First-principles data

| Formula | Space group | System | Method | Remark | Result |
|---|---|---|---|---|---|
| zinc-blende InP | F-43m | C on P's site next to S on P's site, charge 0, Cs symmetry, atom: the defect's C, with 4 In as neighbours | r2SCAN meta-GGA | - | Einstein frequency along the stiffest axis (all other atoms fixed) 533 cm⁻¹; ν̃_E (intermediate-stiffness axis, all other atoms fixed) 519 cm⁻¹; lowest vibrational wavenumber from the single-atom partial Hessian (all other atoms frozen) 496 cm⁻¹ |
| a free-standing (110) film of 6 cation layers cut from tetragonal (P42/nmc) Hf0.5Zr0.5O2 | - | indexed on a 3.6 × 3.6 × 5.2 Å cell, Hf and Zr in alternate planes, at -1.5% biaxial strain, bare | r2SCAN+rVV10 | not checked against measurements; it may have no barrier to the lower form; only metastable | tensile (+) or compressive (−) surface stress along the cell's 4.99 Å axis 4.72 N/m; surface stress in the in-plane direction orthogonal to the 4.99 Å edge of the surface cell (positive values tensile) 6.26 N/m; absolute value of the shear surface stress τ_xy with x parallel to the 4.99 Å lattice vector 0.03 N/m |
| low-density a-InGaZnO4 model with ρ = 5.24 g·cm⁻³ | - | O atom (bonded to 1 In, 2 Ga and 1 Zn at 1.93 to 2.19 Å), non-defective cell, melt-quench realization 1 | r2SCAN meta-GGA | such values missed their lab check; a learned potential made the glass | ¹⁷O quadrupolar coupling constant C_Q -1.79 MHz; η (EFG) 0.68 |
| amorphous WO3 with 4.1 OH per nm² (a model of tungsten's native oxide) versus methylated amorphous SiO2 (a model of SiOCH), with 2.8 Si-CH3 and 1.4 OH per nm² | - | initial uptake of bis(ethylcyclopentadienyl)ruthenium after the inhibitor butylphosphonic acid (100 Pa; a full layer wherever it stays), precursor gas at 10 Pa | transition-state theory on rev-vdW-DF2//r2SCAN+rVV10 (no better than guessing on published processes) | this method missed its lab check on sticking probabilities; first steps on ideal surfaces, not a film's selectivity; one patch of a glass that a learned potential made; the slab may have a lower form; this approach missed its lab check on selectivity; uptake on oxidised W is rough | decimal log of the ratio of uptake rates on oxidized W and on SiOCH at 150 °C 6.5; decimal log of the ratio of uptake rates on oxidized W and on SiOCH at 250 °C 4.9; decimal log of the ratio of uptake rates on oxidized W and on SiOCH at 350 °C 4.0 |
| quartz (silica) | P3221 | Au_i defect, charge +1, atom: Si with 4 O at 1.59 to 1.69 Å, 2.9 Å from the defect | HSE06 ΔSCF on r2SCAN geometries | such values missed their lab check; the frozen core may make Si's shifts 10 to 20% too large | Si 2p XPS chemical shift relative to the defect-free host 1.30 eV |
| ZrSi2 (zirconium disilicide) | Cmcm | randomly placed Si vacancies, Si-site fraction 18%, overall site fraction 11.8/100 | r2SCAN on PBEsol geometries | - | density of states at the Fermi level 0.40 states/(eV atom) |
| amorphous MoO3 with an OH density of 4.1 nm⁻², as a model of native Mo oxide | - | reaction O-H* + Ru(dmbd)(CO)3 → O-Ru(CO)3(dmbd·H)* (Ru(dmbd)(CO)3 = tricarbonyl(2,3-dimethylbutadiene)ruthenium), 1.46 nm² periodic slab, gas held at 10 Pa | transition-state theory on r2SCAN+rVV10 | this method missed its lab check on sticking probabilities; a lower path may exist; a structure isn't fully relaxed; an electron probably moves on adsorption; one patch of a glass that a learned potential made; the path was followed in a higher electronic state | Arrhenius activation energy for reaction from the adsorbed state (250 °C) 0.67 eV; log10 of the pre-exponential factor for the reaction from the adsorbed state in s⁻¹ at 250 °C 13.5; log k (base 10, k in s⁻¹) for the surface reaction from the adsorbed state at 250 °C 7.1; log10(r_fwd / s⁻¹) per site at 250 °C, reverse reaction neglected 0.9 |
| Ru(0001)-(2×2) with 0.25 ML of O in hcp sites | - | N atom (in N2; bonded to N) of reacted N2O (split into N2 (on Ru) and O (on Ru)), surface concentration Γ = 0.99 nm⁻² | PBEsol ΔSCF on r2SCAN+rVV10 geometries | not checked against measurements; other products may be lower | N 1s BE shift vs. N bound to N in N2O(g), with the adsorbate-free surface's work function added -4.33 eV |
| wurtzite GaN | P63mc | interstitial H, charge +1, no free-carrier scattering, 1e20 defects/cm³ | r2SCAN + T-matrix and Boltzmann transport | this method missed its lab check on dopants that give free carriers; the defect's scattering is probably a little low; rough, as an atom is too loosely held to be harmonic | mean phonon-defect scattering rate τ⁻¹ at 1 THz from the force-constant perturbation V_K alone 0.55 ns⁻¹; mean phonon-defect scattering rate τ⁻¹ at 1.5 THz from the force-constant perturbation V_K alone 3.9 ns⁻¹; mean phonon-defect scattering rate τ⁻¹ at 2 THz from the force-constant perturbation V_K alone 23 ns⁻¹; mean phonon-defect scattering rate τ⁻¹ at 3 THz from the force-constant perturbation V_K alone 180 ns⁻¹; mean phonon-defect scattering rate τ⁻¹ at 4 THz from the force-constant perturbation V_K alone 68 ns⁻¹; mean phonon-defect scattering rate τ⁻¹ at 6 THz from the force-constant perturbation V_K alone 54 ns⁻¹ |
| a-Al2O3 on a-In3GaZn2O8 | - | O vacancy with added NH (charge 0; 1.1 Å into the amorphous In3GaZn2O8 from the interface; nearest its centre are N at 0.5 Å, H at 0.5 Å and Ga at 2.1 Å) in a stack | PBEsol on HSE06 geometries | atoms' shifts narrowly missed their lab check; one small model of the interface | initial-state O 1s BE shift due to the defect for the atom with the higher of 2 distinct values 2.9 Å from its center 0.02 eV; defect-induced ΔE_B(O 1s) (initial state, one atom 3.0 Å from the defect center, lower of 2 distinct values there) -0.12 eV; initial-state O 1s BE shift due to the defect for the atom with the higher of 2 distinct values 3.0 Å from its center 0.03 eV; defect-induced ΔE_B(O 1s) (initial state, one atom 3.4 Å from the defect center, lower of 2 distinct values there) -0.32 eV; initial-state O 1s BE shift due to the defect for the atom with the higher of 2 distinct values 3.4 Å from its center 0.06 eV; initial-state Al 2p binding energy shift due to the defect, for a single atom 3.4 Å from the defect centre -0.02 eV |
| interstitial O in amorphous In-Ga-Zn-O with an In:Ga:Zn atomic ratio of 3:1:1 | - | at a site where it rests at charge 0 as a peroxide ion, with O bonded to Zn at 2.00 Å, In at 2.19 Å, In at 2.21 Å, and O bonded to In at 2.33 Å, In at 2.42 Å, Zn at 2.50 Å, In at 2.55 Å | r2SCAN meta-GGA | a learned potential made the glass; not checked against measurements, and a related check on crystals missed; a single hole may be bound too weakly; one site in one model | correlation energy U including structural relaxation 0.07 eV |
| first transition state in the aqueous cleavage of the Si-C bond of Si(OH)F2-CH3 (a cluster model of a low-k organosilicate) by HF2⁻ | - | 3 further explicit waters, etchant at 1 mol/L, associative path; at this point: Si-F forms | ωB97M-V/SMD//B3LYP-D4 | - | Wiberg index of the scissile Si–C bond to the leaving group 0.80; IAO charge on the central Si atom 1.91 e; charge of the departing C atom in the intrinsic atomic orbital basis -0.94 e; Wiberg bond index of the forming Si–F bond 0.21 |
| Pd_2 cluster on Si(111):H with each top-layer Si atom bonded to one H | - | lowest-energy structure found, surface reactions included | DFT (PBEsol) | the same calculation in r2SCAN+rVV10 missed its lab check; it reacts with the surface, and a lower structure may well be missing | E_b/n relative to isolated adatoms (positive = attractive) 0.02 eV; excess energy per atom relative to the bulk metal 0.57 eV; mean adsorption energy per atom relative to free atoms (positive = exothermic) 3.88 eV |
| ALD surface step Ti(CH3)* + H* → Ti* + CH4* on the N/Ti-terminated TiN(100) slab | - | - | optB88-vdW//rev-vdW-DF2 | this method puts whole depositions too far uphill | reaction energy with each species adsorbed separately -0.06 eV |
| β-Si3N4(0001) termination carrying 6.0 NH2 + 6.0 NH per nm² | - | Hf atom (in C7H13HfN2; bonded to 2 N and 5 C, and to N of the surface) of the adsorbed product of the step N-Hf(C5H5)(NMe2)2* + NH3 → N-Hf(C5H5)(NH2)(NMe2)* + HNMe2 (earlier: HfCp(NMe2)3 binds at N-H and loses NMe2 as HNMe2), surface concentration Γ = 0.67 nm⁻² | HSE06 ΔSCF on r2SCAN+rVV10 geometries | not checked against measurements; the product may have lower forms; less sure for a transition metal in a compound | Hf 4f7/2 core-electron binding energy shift (ΔCEBE) from Hf attached to 3 N and 5 C in gaseous (C5H5)Hf[N(CH3)2]3 -0.92 eV |
| Mo(110) slab with a single Ti-for-Mo substitution at 4.4 Å depth | - | - | rev-vdW-DF2 | this method missed its lab check on pure metals | ΔE_sub (Ti from Ti(s), Mo to Mo(s)) -0.91 eV |
| formation of [Cd(C2H8N2)(H2O)4]²⁺ from [Cd(H2O)7]²⁺ and C2H8N2 with release of 3 H2O in aqueous solution | - | ligand, in any protonation state: ethylenediamine | ωB97M-V/SMD//B3LYP-D4 with 12 explicit outer waters | this method missed its lab check; the method's mean absolute error on like measurements is 1.8 log units; a structure keeps a stray imaginary mode | log stability constant (log₁₀ K) at 25 °C 8.7; standard reaction free energy ΔG° at 25 °C -49.8 kJ mol⁻¹ |
| CH3CCH on the Al/Sc-terminated (111) surface of Al3Sc | - | - | r2SCAN+rVV10//rev-vdW-DF2 | the same calculation in rev-vdW-DF2 missed its lab check | binding energy to the surface (negative if bound) -2.37 eV; formation energy referenced to gas-phase CH4 and H2 2.94 eV |
| r-TiO2 (rutile phase) | - | (100) film strained 25% of the way to the lattice of RuO2, space group Pnnm, the ideal rutile cell's axes, single domain at 0 K and fixed strain | r2SCAN+rVV10 with PBEsol's Born charges and ε∞ | this method missed its lab check; functionals disagree on whether it's polar; its symmetry isn't settled; undoped rutile TiO2 comes out much too soft | mean static relative permittivity 700; static out-of-plane permittivity 396; static dielectric tensor component ε_aa 396; static dielectric tensor component ε_bb 368; ε_c(0) 1330 |
| CHCHC adsorbate on IrSi(011) with Si termination, indexed with axes b < a < c | - | - | rev-vdW-DF2 | - | adsorbate net charge from Bader charge analysis -0.86 e; ΔΦ (after minus before adsorption) at one adsorbate per 1.57 nm² -0.26 eV; highest-frequency harmonic mode of the adsorbate 3063 cm⁻¹ |
| chlorinated monoclinic HfO2(-111), with 9.2 Cl per nm² | - | reaction Hf* + Cl* + CH4(g) → Hf(CH3)* + HCl(g) at a top Hf atom (originally bonded to 4 O and 3 Cl), 1.31 nm² cell | HSE06-D3(BJ)//r2SCAN+rVV10 | not checked against measurements; includes the strain of a crowded layer; may include a rearrangement of the surface | reaction energy of ligand uptake 2.01 eV |
| anatase titanium dioxide | - | N_O defect, defect charge 0, electron spin 1/2, point symmetry close to C_2v | HSE06 hybrid DFT | this charge is never the stable one | combined contribution of all nitrogen atoms to the net spin magnetisation 0.84 electrons; combined contribution of all oxygen atoms to the net spin magnetisation 0.19 electrons; combined contribution of all titanium atoms to the net spin magnetisation -0.03 electrons |
| H-covered Ge(110) with one adatom bound to each topmost Ge | - | etch step (*Ge)(*GeH)2GeH + HF(g) → (*Ge)(*GeH)GeHF + *GeH2 (HF breaking the Ge-Ge chain bond), periodic slab with a lateral area of 1.36 nm² | rev-vdW-DF2//r2SCAN+rVV10 | r2SCAN+rVV10 missed its lab check on barriers | barrier height ΔE‡ above the adsorbed pre-reaction complex 1.80 eV; ΔE_TS vs. isolated reactants 1.65 eV; back-reaction barrier 1.05 eV |
| Si at the coincidence interface of Ru(0001) with Si-terminated 3C-SiC(111) | - | one solute atom per 0.76 nm², with SiC strained 1.4% and 1.4% to fit a 4:3 surface-cell match at 30° rotation | r2SCAN meta-GGA | not checked against measurements; an idealized interface, with no sites tried inside the SiC | segregation energy at the most stable site, relative to a substitutional site in bulk Ru (negative = favorable segregation) -0.53 eV |